Computed values

MgLu2SnO6 (R-3) by DFT (PBEsol) -> volume 12.5 Å³ per atom
W5Nb (P-1, triclinic) by DFT (PBEsol) -> volume 15.9 Å³ per atom
Cu2Pt3 (P-3m1, trigonal) by HSE06 hybrid DFT -> volume 14.0 Å³ per atom
Hf3PbO8 (Immm), -2% biaxial strain in the (001) plane by SevenNet-0 (machine-learned potential) -> volume 12.7 Å³ per atom